Relaxed structures from a DFT study of Hf on Y's site next to Si on Y's site in Y2O3 (Ia-3)

They can include metastable forms, forms that only their symmetry keeps from distorting, and reference structures, such as a clean host or a free molecule. Many lattices were held, and may come from another functional. Learned potentials proposed many of the starting structures, and made any amorphous part.

A supercell with the defect (1 Hf, 48 O, 1 Si and 30 Y atoms), relaxed in r2SCAN:
80
Lattice="0 10.6089 0 0 0 -10.6089 -10.6089 0 0" pbc="T T T"
Y -2.648 2.339 -10.585
Y -7.975 2.995 -10.601
Y -7.938 8.311 -10.585
Y -5.272 0.031 -10.537
O -3.877 3.952 -9.571
O -1.517 9.23 -9.59
O -6.827 1.367 -9.506
O -9.004 6.6 -9.536
O -1.021 1.488 -9.228
O -9.558 3.892 -9.173
O -1.402 6.335 -9.163
O -4.279 6.817 -9.239
O -3.92 1.101 -9.06
O -6.807 4.269 -9.115
O -6.353 9.124 -9.147
O -9.236 9.539 -9.118
Y -5.362 2.674 -8.281
Y -0.005 7.912 -8.315
Hf -8.365 5.312 -7.952
Y -3.016 5.304 -7.965
Y -2.33 10.586 -7.95
Y -7.625 10.576 -7.927
Y -0.001 2.639 -7.617
Y -5.368 7.881 -7.599
O -6.683 6.096 -7.126
O -9.701 6.498 -6.937
O -9.218 1.041 -6.794
O -1.405 4.205 -6.823
O -3.983 9.549 -6.782
O -4.319 3.818 -6.686
O -1.04 9.076 -6.713
O -6.35 1.406 -6.639
O -8.987 3.936 -6.467
O -1.476 1.329 -6.332
O -3.875 6.67 -6.342
O -6.91 9.023 -6.201
Y -5.439 5.308 -5.406
Y -7.929 2.308 -5.292
Y -2.674 2.994 -5.319
Y -10.568 5.305 -5.316
Y -2.643 8.278 -5.324
Y -10.586 10.559 -5.349
Y -5.292 10.594 -5.168
Si -7.303 8.571 -4.612
O -8.946 8.972 -4.415
O -1.513 6.66 -4.319
O -3.795 1.381 -4.212
O -6.833 3.989 -4.25
O -6.695 7.026 -4.219
O -9.529 1.401 -3.942
O -1.073 3.753 -3.949
O -3.969 4.32 -3.871
O -4.12 9.1 -3.896
O -6.658 1.2 -3.75
O -1.285 9.559 -3.823
O -9.477 6.099 -3.602
Y -5.282 2.727 -2.951
Y -10.576 7.874 -3.017
Y -7.707 5.335 -2.685
Y -2.331 5.315 -2.695
Y -2.935 0.009 -2.635
Y -8.186 10.585 -2.646
Y -10.597 2.629 -2.333
Y -5.369 8.107 -2.342
O -1.357 1.057 -1.475
O -9.23 4.207 -1.453
O -3.984 6.373 -1.541
O -6.373 3.844 -1.355
O -1.073 6.808 -1.394
O -9.516 9.085 -1.419
O -4.235 1.52 -1.341
O -6.667 9.648 -1.321
O -1.496 3.935 -1.059
O -6.825 6.745 -1.149
O -9.099 1.351 -1.043
O -3.839 9.258 -1.047
Y -0.011 5.302 -0.032
Y -5.365 5.353 -0.011
Y -2.686 7.612 -0.03
Y -10.597 10.589 -0.02

A supercell with the defect (1 Hf, 48 O, 1 Si and 30 Y atoms), relaxed in HSE06:
80
Lattice="0 10.6089 0 0 0 -10.6089 -10.6089 0 0" pbc="T T T"
Y -2.65 2.336 -10.588
Y -7.972 3.002 -10.604
Y -7.939 8.315 -10.585
Y -5.273 0.031 -10.538
O -3.881 3.95 -9.569
O -1.515 9.232 -9.586
O -6.823 1.368 -9.508
O -9.008 6.606 -9.535
O -1.025 1.491 -9.229
O -9.556 3.897 -9.173
O -1.405 6.339 -9.169
O -4.276 6.816 -9.241
O -3.919 1.097 -9.064
O -6.808 4.262 -9.121
O -6.357 9.128 -9.14
O -9.236 9.54 -9.121
Y -5.36 2.672 -8.286
Y -0.009 7.913 -8.319
Hf -8.372 5.312 -7.951
Y -3.02 5.302 -7.969
Y -2.327 10.587 -7.95
Y -7.624 10.582 -7.93
Y -0.003 2.641 -7.616
Y -5.367 7.88 -7.598
O -6.684 6.093 -7.134
O -9.723 6.48 -6.95
O -9.219 1.043 -6.794
O -1.409 4.202 -6.821
O -3.976 9.547 -6.777
O -4.316 3.817 -6.689
O -1.04 9.077 -6.712
O -6.355 1.401 -6.641
O -8.993 3.936 -6.464
O -1.469 1.331 -6.337
O -3.881 6.669 -6.346
O -6.899 9.026 -6.192
Y -5.438 5.302 -5.416
Y -7.93 2.302 -5.293
Y -2.672 2.996 -5.317
Y -10.573 5.305 -5.314
Y -2.644 8.28 -5.322
Y -10.589 10.563 -5.35
Y -5.292 10.594 -5.164
Si -7.297 8.575 -4.607
O -8.938 8.977 -4.407
O -6.833 3.992 -4.252
O -1.514 6.661 -4.31
O -3.797 1.379 -4.213
O -6.684 7.034 -4.217
O -9.529 1.396 -3.941
O -1.073 3.752 -3.947
O -3.965 4.311 -3.875
O -4.119 9.103 -3.895
O -6.66 1.205 -3.752
O -1.288 9.558 -3.829
O -9.479 6.1 -3.605
Y -5.284 2.728 -2.956
Y -10.577 7.872 -3.017
Y -7.711 5.336 -2.687
Y -2.329 5.313 -2.694
Y -2.939 0.01 -2.637
Y -8.184 10.586 -2.644
Y -10.597 2.628 -2.328
Y -5.369 8.111 -2.338
O -1.36 1.057 -1.474
O -9.229 4.208 -1.45
O -3.977 6.371 -1.536
O -6.372 3.848 -1.36
O -1.071 6.806 -1.393
O -9.518 9.088 -1.418
O -4.237 1.518 -1.344
O -6.668 9.643 -1.317
O -1.492 3.933 -1.056
O -6.823 6.746 -1.15
O -9.103 1.354 -1.043
O -3.843 9.259 -1.049
Y -0.012 5.302 -0.032
Y -5.364 5.353 -0.015
Y -2.685 7.61 -0.031
Y -10.598 10.592 -0.02

A supercell with the defect (1 Hf, 48 O, 1 Si and 30 Y atoms), relaxed in PBEsol:
80
Lattice="0 10.6089 0 0 0 -10.6089 -10.6089 0 0" pbc="T T T"
Y -2.65 2.332 -10.587
Y -7.972 3.003 -10.605
Y -7.94 8.315 -10.587
Y -5.274 0.03 -10.54
O -3.878 3.949 -9.57
O -1.512 9.229 -9.587
O -6.819 1.369 -9.507
O -9.013 6.605 -9.537
O -1.027 1.485 -9.225
O -9.553 3.891 -9.175
O -1.405 6.336 -9.168
O -4.276 6.809 -9.238
O -3.918 1.101 -9.069
O -6.799 4.265 -9.125
O -6.356 9.13 -9.147
O -9.234 9.538 -9.125
Y -5.358 2.675 -8.29
Y -0.01 7.914 -8.324
Hf -8.374 5.311 -7.952
Y -3.021 5.301 -7.967
Y -2.324 10.587 -7.951
Y -7.62 10.583 -7.931
Y -0.004 2.639 -7.612
Y -5.365 7.88 -7.599
O -6.681 6.096 -7.126
O -9.726 6.486 -6.948
O -9.218 1.044 -6.79
O -1.409 4.198 -6.816
O -3.977 9.546 -6.778
O -4.314 3.822 -6.689
O -1.041 9.084 -6.715
O -6.356 1.407 -6.644
O -8.998 3.934 -6.464
O -1.469 1.33 -6.334
O -3.877 6.671 -6.346
O -6.899 9.033 -6.206
Y -5.434 5.303 -5.413
Y -7.93 2.301 -5.294
Y -2.674 3 -5.316
Y -10.574 5.304 -5.312
Y -2.642 8.286 -5.322
Y -10.59 10.566 -5.347
Y -5.29 10.597 -5.17
Si -7.288 8.58 -4.599
O -8.945 8.99 -4.394
O -1.51 6.663 -4.309
O -3.803 1.382 -4.208
O -6.828 3.988 -4.25
O -6.678 7.019 -4.206
O -9.529 1.403 -3.939
O -1.079 3.76 -3.944
O -3.966 4.311 -3.874
O -4.12 9.11 -3.895
O -6.661 1.197 -3.76
O -1.289 9.558 -3.83
O -9.475 6.107 -3.607
Y -5.287 2.725 -2.961
Y -10.579 7.873 -3.015
Y -7.703 5.336 -2.687
Y -2.326 5.313 -2.693
Y -2.944 0.012 -2.635
Y -8.195 10.589 -2.643
Y -10.598 2.63 -2.325
Y -5.365 8.109 -2.333
O -1.361 1.059 -1.47
O -9.228 4.206 -1.453
O -3.976 6.374 -1.53
O -6.376 3.846 -1.361
O -1.074 6.8 -1.393
O -9.517 9.094 -1.416
O -4.235 1.512 -1.344
O -6.671 9.641 -1.322
O -1.487 3.931 -1.058
O -6.817 6.743 -1.15
O -9.108 1.355 -1.043
O -3.844 9.257 -1.05
Y -5.362 5.35 -0.015
Y -0.012 5.3 -0.032
Y -2.685 7.605 -0.029
Y -10.598 10.592 -0.019

A supercell with the defect (1 Hf, 48 O, 1 Si and 30 Y atoms), relaxed in RPBE:
80
Lattice="0 10.6089 0 0 0 -10.6089 -10.6089 0 0" pbc="T T T"
Y -2.648 2.34 -10.585
Y -7.974 2.992 -10.602
Y -7.939 8.312 -10.588
Y -5.271 0.03 -10.539
O -3.867 3.955 -9.576
O -1.525 9.234 -9.592
O -6.832 1.363 -9.51
O -8.998 6.601 -9.544
O -1.018 1.496 -9.231
O -9.563 3.88 -9.178
O -1.396 6.331 -9.151
O -4.28 6.823 -9.243
O -6.347 9.118 -9.155
O -3.922 1.098 -9.053
O -6.797 4.269 -9.113
O -9.238 9.544 -9.113
Y -5.361 2.673 -8.28
Y -0.002 7.915 -8.312
Y -3.013 5.302 -7.965
Y -2.332 10.586 -7.95
Hf -8.36 5.318 -7.945
Y -7.625 10.576 -7.929
Y -0.002 2.638 -7.618
Y -5.363 7.883 -7.601
O -6.671 6.101 -7.121
O -9.688 6.527 -6.915
O -9.221 1.037 -6.802
O -1.403 4.207 -6.828
O -3.986 9.555 -6.79
O -4.321 3.809 -6.681
O -1.035 9.069 -6.71
O -6.347 1.413 -6.637
O -8.986 3.939 -6.454
O -1.483 1.324 -6.327
O -3.862 6.667 -6.337
O -6.924 9.023 -6.221
Y -5.432 5.307 -5.402
Y -7.929 2.306 -5.292
Y -2.672 2.992 -5.318
Y -10.566 5.309 -5.315
Y -2.641 8.278 -5.325
Y -10.588 10.559 -5.349
Y -5.294 10.593 -5.169
Si -7.3 8.577 -4.612
O -8.959 8.973 -4.42
O -6.839 3.99 -4.254
O -1.519 6.657 -4.319
O -3.792 1.374 -4.217
O -6.682 7.02 -4.216
O -1.069 3.745 -3.952
O -9.536 1.41 -3.945
O -3.97 4.321 -3.862
O -4.125 9.088 -3.901
O -1.284 9.566 -3.815
O -6.659 1.194 -3.742
O -9.476 6.1 -3.601
Y -5.282 2.725 -2.95
Y -10.579 7.874 -3.014
Y -7.707 5.333 -2.686
Y -2.332 5.314 -2.693
Y -2.936 0.007 -2.637
Y -8.193 10.583 -2.65
Y -10.597 2.628 -2.335
Y -5.372 8.102 -2.346
O -3.988 6.367 -1.55
O -1.357 1.053 -1.482
O -9.23 4.206 -1.461
O -6.368 3.833 -1.352
O -1.07 6.815 -1.388
O -9.524 9.078 -1.415
O -4.24 1.524 -1.339
O -6.667 9.65 -1.333
O -1.501 3.938 -1.053
O -6.832 6.739 -1.146
O -9.094 1.345 -1.039
O -3.835 9.258 -1.046
Y -0.011 5.301 -0.032
Y -5.363 5.351 -0.014
Y -2.686 7.612 -0.029
Y -10.599 10.589 -0.021
